Crystal & Space group & Functional & Remark & Static permittivity \\
\hline
Zn$_3$STe$_2$ & #119 & GGA-PBEsol & doubtful & 11.4 \\
ordered Cs$_{0.75}$Rb$_{0.25}$F & #221 & GGA-PBEsol & - & 10.8 \\
GaAlCdS$_4$ & #82 & GGA-PBEsol & - & 8.9 \\
Mg2H3F & Imma & GGA-PBEsol & - & 8.8 \\